Computed values

the reaction Ir(MeCp)(cod)* → Ir(cyclo[C(CH2)CHCHCHCH])(cod)* + H* on Ir(111) precovered with 5.0 O per nm², 1.61 nm² cell, cod: 1,5-cyclooctadiene | harmonic transition-state theory on optB88-vdW//rev-vdW-DF2 (remark: the same calculation in rev-vdW-DF2 missed its lab check on clean surfaces' barriers; may be too fast, as any rise to the separated fragments isn't counted) | log10 of the forward rate coefficient in s⁻¹ at 200 °C: 5.0 | log10 of the forward rate coefficient in s⁻¹ at 300 °C: 6.4 | log10 of the forward rate coefficient in s⁻¹ at 400 °C: 7.4
elementary step AlH₂(ads) + CuCl(ads) → AlH₂Cl(ads) + Cu(ads) on θ-CuAl₂(101) (Al/Cu termination) | harmonic transition-state theory on r2SCAN+rVV10//rev-vdW-DF2 (remark: the same calculation in rev-vdW-DF2 missed its lab check on barriers) | log10(kf/s⁻¹) at 200 °C, per site at unit coverages: 10.0 | log10(kf/s⁻¹) at 300 °C, per site at unit coverages: 10.5 | log10(kf/s⁻¹) at 400 °C, per site at unit coverages: 10.8 | log10 of the site-normalized backward rate constant in s⁻¹ at unit coverages, 300 °C: 9.3
reaction Cu(CH3N(CH3)CH2C(CH3)O)(dmap)* → Cu(dmap)* + CH3N(CH3)CH2C(CH3)O* on Al/Cu-terminated η2-CuAl(001) (axes b < c < a), dmap: 1-dimethylamino-2-propoxide | harmonic transition-state theory on rev-vdW-DF2 (remark: this method missed its lab check on barriers; the saddle has no imaginary mode on a rigid slab) | log10 of the forward rate coefficient in s⁻¹ at 200 °C: 4.2 | log10 of the forward rate coefficient in s⁻¹ at 300 °C: 5.7 | log10 of the forward rate coefficient in s⁻¹ at 400 °C: 6.8 | log10 of the site-normalized backward rate constant in s⁻¹ at unit coverages, 300 °C: -4.2
reaction Al(C2H5)(Cp)* → Al(Cp)* + C2H5* on Al-terminated NiAl(100) | harmonic transition-state theory on RPBE//rev-vdW-DF2 (remark: an adsorbate's ring lies on the surface, and has nearly left its metal) | log10 of the forward rate coefficient in s⁻¹ at 200 °C: 2.2 | log10 of the forward rate coefficient in s⁻¹ at 300 °C: 3.9 | log10 of the forward rate coefficient in s⁻¹ at 400 °C: 5.2 | log10 of the site-normalized backward rate constant in s⁻¹ at unit coverages, 300 °C: 1.9